- CaSrNa2Cl6 (R3, #146): r2SCAN+rVV10 mean atoms-in-molecules (AIM) charge on Na 0.88 e, mean atoms-in-molecules (AIM) charge on Sr 1.63 e, mean atoms-in-molecules (AIM) charge on Ca 1.61 e, mean atoms-in-molecules (AIM) charge on Cl -0.83 e